DFT results

Q: What does r2SCAN+rVV10 give for the reaction Sc-O + H2O → Sc-OH + H-O of one molecule with one Sc-O bond in glassy Sc$_{2}$O$_{3}$ (at one 2.02 Å bond picked for a low transition state, with the attacked Sc bonded to 6 O, and the leaving O to 3 Sc at angles of 98° and 123° to the bond, with the molecule beside it, before it reacts) (remark: a learned potential made the glass; other bonds change too)?
A: The interatomic distance from the attacked Sc center to the leaving-group O is 2.08 Å, the d(Sc–O) between the attacked atom and the O from the molecule is 2.17 Å, the d(O_molecule–H_transferred) is 0.98 Å and the separation between the departing oxygen and the hydrogen being transferred is 1.93 Å.